Simulation summary

| crystal | symmetry | case | theory | lattice strain Δd/d0 of the (0001) planes [%] |
|---|---|---|---|---|
| InSbSe3 | R3m | -0.75% biaxial strain in the (0001) plane | r2SCAN+D3(BJ) | 0.721 |